DFT results

cubic ordered Mg0.25Zn0.75O [P-43m, #215] was studied in r2SCAN, where its ΔE_mix vs. F-43m ZnO and F-43m MgO equals -8.136 meV atom⁻¹.